formula & case & theory & remark & binding energy of the Cu 2p3/2 photoemission line (zero at the Fermi level, calibrated using one measured line) [eV] & binding energy offset of the copper 2p3/2 photoemission peak from the substrate's own peak [eV] \\
\hline
clean (111) surface of copper & surface Cu atom (bonded to 9 Cu, and to Cl of the adsorbate; 0.1 Å above the adsorbate-free surface's top heavy atom; one of 3 alike) beside intact adsorbed TaCl5, coverage 1.14 per nm² & RPBE ΔSCF on r²SCAN+rVV10 geometries & its lab check passed, but had no case like this & 932.68 & -0.13 \\